Computed values

| crystal | case | theory | remark | harmonic vibrational wavenumber ν̃ [cm⁻¹] |
|---|---|---|---|---|
| a-SiO2 with 4.1 surface OH sites per nm² | band of the Si-O stretch of OH bonded to Si (mixed with the bend of OH bonded to Si; motion of the slab's own bonds; the higher in wavenumber of 2 such; one mode per cell) at the reacting site before the step O-H* + O-Hf(NEtMe)3* → (O)2Hf(NEtMe)2* + HNEtMe (earlier: Hf(NEtMe)4 binds at O-H and loses NEtMe as HNEtMe), supercell cross-section 1.5 nm² | PBEsol | such values missed their lab check in r2SCAN+rVV10; one small patch, and a learned potential made the glass | 945 |